Computed values

r2SCAN + T-matrix and Boltzmann transport predicts that Co on C's site in 4H-SiC [P63mc] (4H polytype, quasi-cubic (k) C site, charge -1, Co relaxed off the site, like an interstitial beside a vacancy, no free-carrier scattering, 1e20 defects/cm³) (remark: this method missed its lab check on dopants that give free carriers; the defect's scattering is probably a little low) has a 300 K lattice thermal conductivity k<sub>⊥c</sub> of 150 W m-1 K-1 and a lattice thermal conductivity along the c axis at room temperature of 142 W m-1 K-1.